Calculated properties

Task: estimate the ωB97M-V//r2SCAN+rVV10 result for the ligand transfer F* + HBr → Br* + HF, which hands Br to a top Si atom (originally bonded to 3 O and 1 F) on α-cristobalite SiO2(101) with 4.9 × 10¹⁴ F atoms per cm² (surface unit cell of 1.63 nm²) (remark: not checked against measurements).
Answer: E_ads of the reactant prior to reaction (more negative = stronger binding) -0.23 eV, energy change of reaction, separated reactants to products after desorption 0.57 eV, ΔE from separated reactants to adsorbed products, prior to desorption 0.38 eV and product desorption energy 0.18 eV